{"formula": "CoMo2S4", "sg": "C2/c, No. 15", "xc": "r²SCAN shifted to the HSE06 gap", "589 nm refractive index for polarization 43° off the c-axis": 2.87, "refractive index n at 17° from [100] (λ = 589 nm)": 4.29, "index of refraction along b at a wavelength of 589 nm": 4.99}